With r2SCAN, we obtain for the (010) lutetium orthotantalate surface (space group No. 7) (5.0 Å thick) a surface energy of 0.89 J/m². Calculations on the (11-20) GaAlNAs surface (space group No. 156) (3.5 Å thick) with LDA (remark: doubtful: it includes the strain energy of another functional's geometry) yield a surface energy of 0.28 J/m². Calculations on the (11-20) β-potassium bismuth disulfide surface (12.3 Å thick) with PBEsol yield a surface energy of 0.40 J/m². With rigid-ion Morse (force field), we obtain for the (100) surface of ZrSiO4 (space group I-4m2) (3.7 Å film) a surface energy of 1.64 J/m². With PBEsol, we obtain for the (110) face of La-Ag compound LaAg<sub>2</sub> (space group No. 74) (10.0 Å thick) a surface energy of 1.10 J/m². With PW91, we obtain for the (001) rock-salt zirconium(III) nitride surface (4.6 Å thick) (remark: doubtful: it includes the strain energy of another functional's geometry) a surface energy of 1.37 J/m². Calculations on the (0001) hcp copper surface (19.1 Å thick) with PBE+D3(BJ) yield a surface energy of 2.15 J/m². When Cu (Fm-3m) is measured, the mean surface energy is 1.78 J/m². With PBE, we obtain for the (110) B2 PdCu surface (space group No. 221) (6.3 Å thick) (remark: doubtful: it includes the strain energy of another functional's geometry) a surface energy of 1.57 J/m². Calculations on the (11-20) surface of HfMoN2 (space group P-6m2) (4.5 Å film) with PET-OMAD-S (machine-learned potential) yield a surface energy of 1.77 J/m². Calculations on the (110) face of Zn-Pb compound ZnPb (space group No. 221) (10.4 Å thick) with PBE yield a surface energy of 0.30 J/m². Calculations on the (010) Cd<sub>4</sub>SeTe<sub>3</sub> surface (space group No. 8) (6.9 Å thick) with r2SCAN+D3(BJ) (remark: doubtful: it includes the strain energy of another functional's geometry) yield a surface energy of 0.36 J/m². Calculations on the (001) orthorhombic platinum monosilicide surface (11.8 Å thick) with PBEsol yield a surface energy of 1.73 J/m². With PBEsol, we obtain for the (100) face of indium scandium oxide (InScO<sub>3</sub>) (space group No. 12) (11.5 Å thick) a surface energy of 0.99 J/m². With PBEsol, we obtain for the (010) face of Pt-Ni-Al compound PtNi<sub>2</sub>Al<sub>3</sub> (space group No. 65) (12.3 Å thick) a surface energy of 1.77 J/m². Calculations on the (110) rock-salt indium(II) telluride surface (17.4 Å thick) with PBEsol (remark: doubtful) yield a surface energy of 0.43 J/m². With PET-OMat-S (machine-learned potential), we obtain for the (010) Ga<sub>2</sub>Al<sub>3</sub>P<sub>2</sub>As<sub>3</sub> surface (space group No. 8) (4.0 Å thick) a surface energy of 0.57 J/m². With PBEsol, we obtain for the (001) surface of ZrGeO4 (space group I41/a) (10.5 Å film) a surface energy of 1.08 J/m². With r2SCAN, we obtain for the (001) rutile hafnium(IV) oxide surface (11.2 Å thick) (remark: doubtful: it includes the strain energy of another functional's geometry) a surface energy of 2.21 J/m². Calculations on the (11-20) face of zirconium molybdenum nitride (ZrMoN<sub>2</sub>) (space group No. 187) (7.4 Å thick) with r2SCAN yield a surface energy of 1.82 J/m². Calculations on the (001) bcc elemental iron surface (space group No. 229) (7.2 Å thick) with PBE (remark: doubtful: it includes the strain energy of another functional's geometry) yield a surface energy of 2.48 J/m². As measured, Fe (δ, Im-3m) has a mean surface energy of 2.08 J/m² (polycrystal). Calculations on the (11-20) Pb<sub>2</sub>SnS<sub>2</sub>Se surface (space group No. 156) (8.5 Å thick) with PBE yield a surface energy of 0.19 J/m². Calculations on the (100) surface of GeSiO4 (space group P-421m) (8.7 Å film) with PBE yield a surface energy of 0.85 J/m². With PBEsol, we obtain for the (010) TiGeO<sub>4</sub> surface (space group No. 65) (9.6 Å thick) a surface energy of 1.15 J/m². With rev-vdW-DF2, we obtain for the (100) Ti<sub>2</sub>SeS surface (space group No. 44) (4.9 Å thick) (remark: doubtful: it includes the strain energy of another functional's geometry) a surface energy of 1.47 J/m². Calculations on the (010) surface of BeCd2SSe2 (space group Imm2) (18.4 Å film) with PBE yield a surface energy of 0.32 J/m². With SevenNet-l3i5 (machine-learned potential), we obtain for the (10-10) surface of ScHf5 (space group P-62m) (4.8 Å film) a surface energy of 1.38 J/m². With PBE, we obtain for the (100) InGaAsSb surface (space group No. 25) (10.9 Å thick) a surface energy of 0.39 J/m². Calculations on the (001) wolframite-type magnesium wolframate surface (5.0 Å thick) with PET-OMAD-S (machine-learned potential) yield a surface energy of 0.92 J/m². Calculations on the (010) InAl<sub>2</sub>GaAs<sub>3</sub>Sb surface (space group No. 8) (8.3 Å thick) with LDA (remark: doubtful: it includes the strain energy of another functional's geometry) yield a surface energy of 0.72 J/m². With r2SCAN, we obtain for the (11-20) NbSiC<sub>2</sub> surface (space group No. 156) (6.4 Å thick) (remark: doubtful: it includes the strain energy of another functional's geometry) a surface energy of 2.03 J/m². Calculations on the (11-20) face of titanium molybdenum carbide (TiMoC) (space group No. 156) (4.5 Å thick) with PET-OMAD-S (machine-learned potential) yield a surface energy of 3.25 J/m². With r2SCAN, we obtain for the (11-20) ferroelectric lithium metatantalate surface (space group No. 161) (5.2 Å thick) a surface energy of 1.19 J/m².